DFT results

r2SCAN+rVV10 run on wurtzite GaN doped with 8.33% La on the cation sites, (0001) film, biaxial strain ε = -1%, one quasi-random cation arrangement in a Ga44La4N48 cell (remark: not checked against measurements) finished: piezoelectrically stiffened longitudinal sound velocity along the c axis = 7.53 km/s
DFT-LDA run on wurtzite GaN with Zn on 16.7% of the cation sites and Zr on 16.7% of the cation sites, (0001) film at +2% biaxial strain, one quasi-random Ga32Zn8Zr8N48 cell (remark: not checked against measurements) finished: piezoelectrically stiffened longitudinal sound velocity along the c axis = 6.74 km/s
r2SCAN meta-GGA run on wurtzite AlN with Mg on 16.7% of the cation sites and Ti on 16.7% of the cation sites, (0001) film at -1% biaxial strain, one quasi-random Al32Mg8Ti8N48 cell (remark: not checked against measurements) finished: piezoelectrically stiffened longitudinal sound velocity along the c axis = 9.68 km/s
r2SCAN meta-GGA run on wurtzite GaN with Zn on 8.33% of the cation sites and O on 8.33% of the anion sites, stress-free, one quasi-random Ga44Zn4N44O4 cell (remark: not checked against measurements) finished: piezoelectrically stiffened longitudinal sound velocity along the c axis = 7.96 km/s
HSE06 hybrid DFT run on wurtzite BeO doped with 4.17% Zn on the cation sites, fully relaxed Be46Zn2O48 supercell, one special quasi-random structure (remark: not checked against measurements) finished: piezoelectrically stiffened longitudinal sound velocity along the c axis = 12.12 km/s
DFT (PBEsol) run on wurtzite GaN with B on 4.17% of the cation sites, (0001) film at 0% biaxial strain, one quasi-random Ga46B2N48 cell (remark: not checked against measurements) finished: piezoelectrically stiffened longitudinal sound velocity along the c axis = 8.08 km/s
DFT (PBEsol) run on wurtzite AlN co-doped with Ca (16.7% of cation sites) and Zr (16.7% of cation sites), (0001) film, biaxial strain ε = +3%, one quasi-random cation arrangement in an Al32Ca8Zr8N48 cell (remark: not checked against measurements) finished: piezoelectrically stiffened longitudinal sound velocity along the c axis = 7.56 km/s
DFT-LDA run on wurtzite AlN with Mg on 8.33% of the cation sites and Hf on 8.33% of the cation sites, (0001) film at +3% biaxial strain, one quasi-random Al40Mg4Hf4N48 cell (remark: not checked against measurements) finished: piezoelectrically stiffened longitudinal sound velocity along the c axis = 8.28 km/s